First-principles data

When ZrTiRh [P4/nmm] is calculated with r2SCAN-L, the E_f is -0.6 eV atom⁻¹.
We ran hybrid DFT (HSE06) on YSc2In2N5 [I4/mmm] and found that its theoretical lowest direct band-gap energy E_dir is 1.684 eV.
When ZrNbAl3Ga [R3m] is calculated with hybrid DFT (HSE06), the theoretical band gap is 0.0 eV.
We ran PBE0-1/3 on ordered InP0.4Sb0.6 [R3m] and found that its theoretical band gap is 0.9 eV.
When ordered Cd0.5Mg0.5S0.75Se0.25 [Pmm2] (at 1 GPa) is calculated with DFT (r2SCAN), the lowest zone-centre optic mode frequency (negative when imaginary) is 45.28 cm-1, the mean clamped-ion dielectric constant is 4.694 and the orientationally averaged refractive index in the long-wavelength limit is 2.167.
We ran DFT (PBEsol) on MgSn3Se4 [Cmmm] (remark: without LO-TO splitting) and found that its highest-frequency Γ mode without LO–TO splitting is 191 cm-1.
We ran hybrid DFT (HSE06) on Ca3MgO4 [Cmmm] (+1.6% uniaxial strain along [001]) and found that its theoretical band gap is 5.6 eV.
When RbTlPdF3Br [Pm] (+2% biaxial strain in the (001) plane, other dimensions held) is calculated with GW (G₀W₀@HSE06), the theoretical band gap is 4.9 eV.